1. alpha-quartz SiO2 [P3221], As on Si's site next to interstitial F, charge +1, spin 1/2, about C1 symmetry, nucleus: O with 1 As at 1.68 Å and 1 Si at 1.68 Å, 2.38 Å from the atom with the most spin: PBEsol on HSE06 geometries ¹⁷O isotropic hyperfine coupling constant -1.13 MHz, ¹⁷O axial hyperfine parameter b with A∥ = a + 2b -9.66 MHz, e²qQ/h for ¹⁷O -8.80 MHz, N↑ − N↓ in the atom's Voronoi cell 0.054 electrons